Computed values

Q: What does HSE06 give for Hg1 Mg1 O2 in R-3m, No. 166?
A: The energy of formation is -1.52 eV per atom.

Q: What does r2SCAN+rVV10 give for Cd9 Ga4 Te11 in Pmm2, No. 25?
A: The calculated Kane energy of the transition across the least direct gap is 1.86 eV.

Task: estimate the r2SCAN+rVV10 result for Se3 Si1 Tl1 in R-3, No. 148.
Answer: density 6.05 g/cm³, energy above competing phases 129 meV/atom and cohesive energy 3.42 eV/atom

Q: What does r2SCAN give for H4 Lu2 O2 Sr1 in P-3m1, No. 164?
A: The density-of-states mass of the electrons is 1.83 mₑ, the density-of-states mass of the holes is 1.24 mₑ, the electrons' least distance to the next band, among the states near their edge is 1.82 eV, the electron mass in the lightest direction is 0.83 mₑ, the electron mass in the heaviest direction is 1.02 mₑ and the distance from the electrons' edge to the other spin's is 0.00 eV.

Q: What does r2SCAN+U give for orthoferrite SmFeO3 in Pnma?
A: The density is 7.22 g/cm³ and the energy above competing phases is -27 meV/atom.
In experiments on SmFeO3 (Pnma), the density is 7.26 g/cm³ (orthorhombic).

Q: What does r2SCAN give for Bi8 Co5 Cu1 Ir4 Sn2 Zr10 in P-4, No. 81?
A: The net moment is 0.00 μB per atom.

Q: What does r2SCAN+rVV10 give for Ga6W11Te5Se6S17 in P3?
A: The net moment is 0.00 μB per atom.

Task: estimate the Boltzmann equation in r2SCAN+U result for O4 Ta1 Ti1 in P-42_1m, No. 113 (temperature: 300) (remark: without scattering by spins).
Answer: mean lattice thermal conductivity at 300 K by the Boltzmann equation in r2SCAN+U 10.24 W/(m K), lattice thermal conductivity in its worst direction at 300 K by the Boltzmann equation in r2SCAN+U 9.10 W/(m K) and ratio of the best direction's lattice thermal conductivity to the worst's at 300 K by the Boltzmann equation in r2SCAN+U 1.19

Q: What does Boltzmann equation in PET-MAD, on a structure that the potential relaxed and DFT didn't give for RbLuO2 in R-3m (temperature: 300)?
A: The mean lattice thermal conductivity at 300 K by the Boltzmann equation in a learned potential is 9.31 W/(m K), the lattice thermal conductivity in its best direction at 300 K by the Boltzmann equation in a learned potential is 11.15 W/(m K), the lattice thermal conductivity in its worst direction at 300 K by the Boltzmann equation in a learned potential is 5.65 W/(m K), the ratio of the best direction's lattice thermal conductivity to the worst's at 300 K by the Boltzmann equation in a learned potential is 1.97, the mean lattice thermal conductivity with one isotope of each element at 300 K by the Boltzmann equation in a learned potential is 9.39 W/(m K) and the mean width of the phonons, as a share of their frequency, at 300 K by the Boltzmann equation in a learned potential is 1.94 %.

Task: estimate the HSE06 result for WB6O12 in R-3.
Answer: calculated least direct gap 4.99 eV

Q: What does r2SCAN+rVV10 give for beta-gallium oxide hydroxide?
A: The shear modulus is 106 GPa and the Young's modulus is 261 GPa.

Task: estimate the an independent-particle absorption spectrum (r2SCAN, shifted to HSE06's gap) result for rubidium niobate (RbNbO3) in P4mm, No. 99.
Answer: calculated height of the onset of absorption above the band gap 0.88 eV, birefringence at 589 nm 0.155 and refractive index at 589 nm 2.25

Q: What does r2SCAN+U give for NiCrO3 in P-1?
A: The Young's modulus is 257 GPa.

Task: estimate the r2SCAN result for Co3Ga3O8 in R-3m.
Answer: energy of formation -1.68 eV per atom

Task: estimate the HSE06 result for Cd1 S3 Sb1 Tl1 in Pmn2_1, No. 31.
Answer: calculated least direct gap 2.40 eV

Task: estimate the HSE06 result for Na1 P3 Si2 in Cmc2_1, No. 36.
Answer: volume 20.8 Å³ per atom